Ti at the Al position in zinc-blende aluminum monophosphide (charge state +1, free-carrier scattering neglected) was studied in HSE06 (partly with r2SCAN force constants) + T-matrix and Boltzmann transport (remark: the same calculation in r2SCAN missed its lab check on dopants that give free carriers; the defect's scattering is probably a little low), where its threshold defect concentration (lowering the lattice thermal conductivity at 300 K by 10%) equals 1.1e+19 cm⁻³ and its threshold defect concentration (lowering the lattice thermal conductivity at 300 K by 50%) equals 1.4e+20 cm⁻³. Bi at the Si position in 4H-carborundum in P6_3mc (4H phase, defect on the Si h site, charge state +1, without free-carrier scattering, orientationally averaged) was studied in r2SCAN + T-matrix and Boltzmann transport (remark: this method missed its lab check on dopants that give free carriers; the defect's scattering is probably a little low), where its threshold defect concentration (lowering the lattice thermal conductivity at 300 K by 10%) equals 9.5e+17 cm⁻³ and its threshold defect concentration (lowering the lattice thermal conductivity at 300 K by 50%) equals 3.1e+19 cm⁻³. Within r2SCAN + T-matrix and Boltzmann transport, a substitutional H impurity in carbon (C) in Fd-3m (neutral charge state, spin S = 1/2, off-site relaxation of hydrogen) (remark: this method missed its lab check; leaves out scattering by the defect's spin or reorientation) is found to have a threshold defect concentration (lowering the lattice thermal conductivity at 300 K by 10%) of 2.2e+18 cm⁻³ and a threshold defect concentration (lowering the lattice thermal conductivity at 300 K by 50%) of 2.9e+19 cm⁻³. Within PBEsol (partly with r2SCAN force constants) + T-matrix and Boltzmann transport, C at the As position in zinc-blende gallium monoarsenide (charge state -1, free-carrier scattering neglected) (remark: the same calculation in r2SCAN missed its lab check on dopants that give free carriers; the defect's scattering is probably a little low) is found to have a threshold defect concentration (lowering the lattice thermal conductivity at 300 K by 10%) of 2.6e+19 cm⁻³ and a threshold defect concentration (lowering the lattice thermal conductivity at 300 K by 50%) of 4.5e+20 cm⁻³. C on O's site in MgO in Fm-3m (charge +4, C relaxed off the site, like an interstitial beside a vacancy, no free-carrier scattering) was studied in r2SCAN + T-matrix and Boltzmann transport (remark: this method missed its lab check on dopants that give free carriers; the defect's scattering is probably a little low), where its threshold defect concentration (lowering the lattice thermal conductivity at 300 K by 10%) equals 1.3e+19 cm⁻³ and its threshold defect concentration (lowering the lattice thermal conductivity at 300 K by 50%) equals 1.8e+20 cm⁻³. Within PBEsol (partly with r2SCAN force constants) + T-matrix and Boltzmann transport, Fe at an interstitial site in β-trisilicon tetranitride (orientation-averaged, defect charge +1, spin moment 3 μB, neglecting scattering by free electrons and holes) (remark: the same calculation in r2SCAN missed its lab check on dopants that give free carriers; the defect's scattering is probably a little low; leaves out scattering by the defect's spin or reorientation; this method makes the pure crystal's conductivity far too high; a defect's relative effect may be much too large) is found to have a threshold defect concentration (lowering the lattice thermal conductivity at 300 K by 10%) of 1.4e+19 cm⁻³ and a threshold defect concentration (lowering the lattice thermal conductivity at 300 K by 50%) of 3.3e+20 cm⁻³. As at the O position in alpha-aluminum(III) oxide (direction-averaged, defect charge -1, carrier-phonon scattering not included) was studied in HSE06 (partly with r2SCAN force constants) + T-matrix and Boltzmann transport (remark: the same calculation in r2SCAN missed its lab check on dopants that give free carriers; the defect's scattering is probably a little low), where its threshold defect concentration (lowering the lattice thermal conductivity at 300 K by 10%) equals 1.5e+19 cm⁻³ and its threshold defect concentration (lowering the lattice thermal conductivity at 300 K by 50%) equals 2.3e+20 cm⁻³. Hf at the In position in cubic indium monoarsenide in F-43m (charge state +1, free-carrier scattering neglected) was studied in HSE06 (partly with r2SCAN force constants) + T-matrix and Boltzmann transport (remark: the same calculation in r2SCAN missed its lab check on dopants that give free carriers; the defect's scattering is probably a little low), where its threshold defect concentration (lowering the lattice thermal conductivity at 300 K by 10%) equals 1.5e+19 cm⁻³ and its threshold defect concentration (lowering the lattice thermal conductivity at 300 K by 50%) equals 2.3e+20 cm⁻³. Sn at the Al position in wurtzite aluminium nitride in P6_3mc (direction-averaged, defect charge -1, carrier-phonon scattering not included) was studied in PBEsol (partly with r2SCAN force constants) + T-matrix and Boltzmann transport (remark: the same calculation in r2SCAN missed its lab check on dopants that give free carriers; the defect's scattering is probably a little low), where its threshold defect concentration (lowering the lattice thermal conductivity at 300 K by 10%) equals 1.6e+18 cm⁻³ and its threshold defect concentration (lowering the lattice thermal conductivity at 300 K by 50%) equals 2.9e+19 cm⁻³. Er at the Ga position in wurtzite gallium mononitride in P6_3mc (defect charge q = 0, orientation-averaged) was studied in PBEsol (partly with r2SCAN force constants) + T-matrix and Boltzmann transport (remark: the same calculation in r2SCAN missed its lab check; from a small supercell, whose images affect the defect strongly), where its threshold defect concentration (lowering the lattice thermal conductivity at 300 K by 10%) equals 3.2e+18 cm⁻³ and its threshold defect concentration (lowering the lattice thermal conductivity at 300 K by 50%) equals 6.4e+19 cm⁻³. Within PBEsol (partly with r2SCAN force constants) + T-matrix and Boltzmann transport, Cr at the Ga position in IGZO (ZnInGaO4) in R3m (ordered host, defect charge +1, spin moment 2 μB per defect, carrier scattering of phonons omitted, direction-averaged) (remark: the same calculation in r2SCAN missed its lab check on dopants that give free carriers; the defect's scattering is probably a little low; leaves out scattering by the defect's spin or reorientation; the real, disordered material conducts heat much less well) is found to have a threshold defect concentration (lowering the lattice thermal conductivity at 300 K by 10%) of 3.2e+20 cm⁻³. Al at the Hf position in baddeleyite-type hafnium(IV) oxide (direction-averaged, defect charge +1, carrier-phonon scattering not included) was studied in r2SCAN + T-matrix and Boltzmann transport (remark: this method missed its lab check on dopants that give free carriers; the defect's scattering is probably a little low; the host's anharmonic force constants fit less well than usual), where its threshold defect concentration (lowering the lattice thermal conductivity at 300 K by 10%) equals 2.1e+19 cm⁻³ and its threshold defect concentration (lowering the lattice thermal conductivity at 300 K by 50%) equals 3.3e+20 cm⁻³. Within r2SCAN + T-matrix and Boltzmann transport, Ru at the Si position in zinc-blende GeSi (ordered structure, neutral charge state) (remark: this method missed its lab check; the real, disordered material conducts heat much less well) is found to have a threshold defect concentration (lowering the lattice thermal conductivity at 300 K by 10%) of 3.7e+18 cm⁻³ and a threshold defect concentration (lowering the lattice thermal conductivity at 300 K by 50%) of 6.5e+19 cm⁻³. F at the P position in zinc-blende gallium monophosphide (+2 charge state, F displaced from the lattice site on relaxation, without phonon–carrier scattering) was studied in PBEsol (partly with r2SCAN force constants) + T-matrix and Boltzmann transport (remark: the same calculation in r2SCAN missed its lab check on dopants that give free carriers; the defect's scattering is probably a little low), where its threshold defect concentration (lowering the lattice thermal conductivity at 300 K by 10%) equals 7.8e+17 cm⁻³ and its threshold defect concentration (lowering the lattice thermal conductivity at 300 K by 50%) equals 1.8e+19 cm⁻³. Within PBEsol (partly with r2SCAN force constants) + T-matrix and Boltzmann transport, Zn at the B position in cubic boron monoarsenide in F-43m (charge state -1, free-carrier scattering neglected) (remark: the same calculation in r2SCAN missed its lab check on dopants that give free carriers) is found to have a threshold defect concentration (lowering the lattice thermal conductivity at 300 K by 10%) of 6.2e+17 cm⁻³ and a threshold defect concentration (lowering the lattice thermal conductivity at 300 K by 50%) of 6.9e+18 cm⁻³.